DFT (r2SCAN) run on ZrCuSiAs-type LaZnAsO (space group P4/nmm) finished: effective mass of electrons in the (001) plane = 0.18 m_e, electron effective mass along c = 1.2 m_e
r2SCAN+rVV10 run on Ba2OSe (space group Pnma) finished: me*[010] = 0.38 m_e, electron effective mass along c = 0.49 m_e, electron effective mass me* along the a direction = 0.63 m_e
r2SCAN+rVV10 run on LiIn2GaI4 (space group P2/m) finished: electron effective mass at 4° from [101] = 0.25 m_e, me*[010] = 0.32 m_e, electron effective mass at 7° from [10−1] = 0.46 m_e
r2SCAN+rVV10 run on C14H4N4F6 (space group P-1) finished: electron effective mass at 23° from the a axis = 3.8 m_e, electron effective mass at 15° from [101] = 8.5 m_e, electron effective mass at 14° from the normal to the ac plane = 27 m_e
r2SCAN+U run on BaV(PO4)2 (space group P-1) finished: electron effective mass at 8° from the b axis = 1.6 m_e, electron mass in a direction 8° away from the perpendicular to the b–c plane = 14 m_e
r2SCAN+U run on natrochalcite-type NaNi2H3S2O10 finished: electron effective mass at 6° from the a axis = 8.8 m_e, me*[010] = 13 m_e, electron effective mass at 6° from the normal to the ab plane = 46 m_e
DFT (r2SCAN) run on Ge3N4 (space group P31c) finished: effective mass of electrons in the (001) plane = 0.27 m_e, electron effective mass along c = 0.26 m_e
r2SCAN+rVV10 run on C14H20N2O2S (space group P21) finished: electron effective mass at 2° from the a axis = 6.1 m_e, me*[010] = 30 m_e
r2SCAN+rVV10 run on GdRhCl6 (space group C2) finished: electron effective mass at 6° from [101] = 1.2 m_e, me*[010] = 5.0 m_e, electron effective mass at 5° from [10−1] = 23 m_e
r2SCAN+U run on Bi2CoSnO6 (space group P21/c) finished: electron effective mass at 3° from [10−1] = 2.9 m_e, electron mass in a direction 22° away from the perpendicular to the b–c plane = 3.7 m_e, me*[010] = 6.8 m_e
r2SCAN+rVV10 run on K3Y2SbTe6 (space group C2/m) finished: electron effective mass at 4° from the normal to the ab plane = 0.99 m_e, electron effective mass at 4° from the a axis = 1.6 m_e, me*[010] = 2.9 m_e
DFT (r2SCAN) run on Ag7AlF12 (space group P-1) finished: electron effective mass at 2° from the a axis = 1.7 m_e, electron effective mass at 6° from the normal to the ac plane = 5.8 m_e
r2SCAN+rVV10 run on EuGa2I6 (space group R3) finished: effective mass of electrons in the (001) plane = 0.89 m_e
DFT (r2SCAN) run on BaSiTeO6 (space group P-31c) finished: effective mass of electrons in the (001) plane = 0.49 m_e, electron effective mass along c = 1.1 m_e
DFT (r2SCAN) run on NaZnPOS3 (space group P1) finished: electron effective mass at 13° from [01−1] = 0.68 m_e, electron effective mass at 20° from [1−1−1] = 1.0 m_e, electron effective mass at 9° from [101] = 1.5 m_e
DFT (r2SCAN) run on LiNbO3 (space group Amm2) finished: electron effective mass me* along the a direction = 0.38 m_e, me*[010] = 0.38 m_e